Calculated properties

According to r²SCAN, RbSr3AsI4 (space group P21/m) has an enthalpy of formation of -1.8 eV atom⁻¹.
At the an optimally tuned hybrid with spin-orbit coupling level, Hf3N4 (space group Pnma) shows a theoretical Eg of 1.9 eV. In the lab, Hf3N4 (cubic (c-Hf3N4), I-43d) shows a band gap of 1.8 eV.
At the r²SCAN level, monoclinic Sc3Zr7W2N12 (space group C2/m, #12) shows a bulk modulus B0 of 263 GPa.
At the r²SCAN level, C14 MoBe2 (elements: metals) shows a formation energy of the most stable exchange antisite pair of 3.97 eV.
According to LDA, MgPd (space group Pnma) has an enthalpy of formation of -0.6 eV atom⁻¹.
At the r2SCAN+U level, Cs3Mo12O36(AsO4) (space group I23) shows an enthalpy of formation of -2.0 eV atom⁻¹.
According to r2SCAN+U, Ba7BiCu4Ir4O24 (space group P42) has a maximum magnetic moment on an individual atom of 1.11 μ_B, a saturation magnetic polarisation Js of 0.00 T and an E(lowest non-FM order) − E(FM) of -15 meV per magnetic atom.
At the r²SCAN level, monoclinic Ti17O32 (space group C2/m, #12) shows an enthalpy of formation of -3.3 eV atom⁻¹.
At the r²SCAN level, the (110) Ruddlesden-Popper Ca3Ti2O7 surface shows a surface energy of 1.1 J m⁻².
At the r²SCAN level, Pt2NiAl (space group P4/mmm) shows a density ρ of 14.59 g/cm^3, a decomposition energy (negative if stable) of -31 meV per atom, an atomisation energy per atom of 5.61 eV atom⁻¹ and an electronic density of states at the Fermi level N(EF) of 0.42 per eV per atom.
At the r²SCAN level, the (20-23) surface of BaCuSi (space group P63/mmc) shows a work function φ of 2.4 eV.
According to HSE, rhombohedral Ac3AsSe3 (space group R3c, #161) has a theoretical Eg of 1.8 eV.
At the r²SCAN level, tetragonal LiSm2CuO2Se2 (space group P-4m2, #115) (remark: 4f moments left out) shows a magnetic moment per atom of 0.0 μB/atom.
According to r²SCAN, the (10-10) hexagonal NdNiAl surface (space group P-62m, #189) (treated as non-magnetic) has a work function φ of 2.6 eV.
At the r2SCAN+rVV10 level, the (0001) rhombohedral perovskite BiAlO3 surface shows a surface energy of 1.5 J m⁻².
At the r²SCAN level, PdBi (space group Cmc21) shows a magnetic moment per atom of 0.0 μB/atom.
At the r²SCAN level, zinc-blende BP (space group F-43m) shows a magnetic moment per atom of 0.0 μB/atom.
At the r²SCAN level, monoclinic Au4Zn (space group C2/m, #12) shows a magnetic moment per atom of 0.0 μB/atom.
According to r²SCAN, monoclinic Y11ThTa3TcO28 (space group P2, #3) has a density ρ of 6.53 g/cm^3 and a decomposition energy (negative if stable) of 10 meV per atom.
According to r²SCAN, the (010) orthorhombic Y2NiN surface (space group Cmcm, #63) has a CH4 adsorption energy ΔE_ads in the molecular state from r2SCAN of -0.10 eV.
At the r2SCAN+rVV10 level, tetragonal ordered Hg0.5Zn0.5Te (space group I-42d, #122) shows a density ρ of 6.92 g/cm^3, a decomposition energy (negative if stable) of 3 meV per atom and an atomisation energy per atom of 2.18 eV atom⁻¹.
According to r2SCAN+rVV10, the (110) surface of Sb4Si3O12 (space group I-43d) has an ionization potential (IP) of 6.5 eV.
According to r²SCAN, trigonal Ce3(PO4)4 (space group P3221, #154) has an atomic volume of 16 Å3/atom.
According to r²SCAN, ZnIn2SnO6 (space group R3) has an atomic volume of 12 Å3/atom.